First-principles data

α-cristobalite SiO2(101) surface with 4.9 single silanols/nm², etch step (*O)3SiBr + H2O(g) → (*O)3Si(OH) + HBr(g) (H2O replacing Br), simulation box with 1.63 nm² in-plane area by HSE06-D3(BJ)//r2SCAN+rVV10 with a CCSD(T) cluster correction (remark: not checked against measurements) => ΔE_ads prior to reaction (< 0 when bound) -0.60 eV, overall reaction energy (isolated reactants to isolated products) -0.23 eV, adsorbed product complex energy with respect to the isolated reactants -0.55 eV, desorption energy of the gas-phase product 0.32 eV
H/Si(111) surface, H-covered everywhere but the reaction site, reaction Ga(CH3)3(g) → Ga(CH3)2* + CH3* (dissociative adsorption) at two neighbouring top atoms (bare Si and bare Si), slab model with a 1.15 nm² lateral cell by rev-vdW-DF2//r2SCAN+rVV10 (remark: not checked against measurements) => adsorption energy of the reactant before it reacts (negative values mean binding) -0.68 eV, reaction energy ΔE, separated reactants → product -3.04 eV